Calculations on SrPdPtO6 (#149) with HSE06 yield a computed band gap of 1.01 eV.
Calculations on Rb3AmF8 (#139) with HSE06 yield a computed band gap of 2.45 eV.
Calculations on Sc(HCO2)3 (#167) with HSE06 yield a computed band gap of 5.55 eV.
With HSE06, we obtain for Pr2NCl3 (Ibam) (remark: 4f levels left out) a computed band gap of 4.42 eV.
With HSE06, we obtain for RbK2NaCl4 (#63) a computed band gap of 6.10 eV.
Calculations on PbSnO4 (#65) with HSE06 yield a computed band gap of 1.21 eV.
With HSE06, we obtain for Ag2Mn3V3O12 (#15) a computed band gap of 1.20 eV.
Calculations on PrCuS2 (#14) with GW (G₀W₀@r²SCAN) (remark: 4f levels left out) yield a computed band gap of 1.93 eV.